When Ag4 Al5 (Cm, No. 8) is calculated with DFT (r2SCAN), the volume is 16.4 Å³/atom.

We ran DFT (r2SCAN) on Ir2 V1 Zn1 (P4/mmm, No. 123) and found that its volume is 13.7 Å³/atom.